First-principles data

We ran LAK on r2SCAN geometries on an O atom (neighbours Zn at 1.90 Å (which has 4 O), In at 2.02 Å (4 O), In at 2.18 Å (6 O); 2.43 Å from the defect) at interstitial H (charge 0; as H on metal; nearest metals Zn at 1.8 Å, In at 2.4 Å, Zn at 2.6 Å, In at 2.7 Å and Zn at 2.8 Å) in a-InGaZnO4 (low density, 5.24 g/cc) (remark: a learned potential made the glass; the structure isn't a minimum in HSE06; this form is never the stable one in HSE06) and found that its isotropic ¹⁷O hyperfine constant a_iso is -30.8 MHz, its ¹⁷O HFC tensor principal value of least magnitude is -1.9 MHz, its principal value of A(¹⁷O) with the second-largest magnitude is -2.2 MHz and its largest-magnitude ¹⁷O A-tensor principal component is -88.1 MHz.